## Ca2Pd6Sb (331) surface (Fm-3m, no. 225)
r2SCAN results
specific surface energy: 1.11 J/m^2

## Cu2ZnSiTe2Se2 (C2), (100) surface
r2SCAN results
specific surface energy: 0.36 J/m^2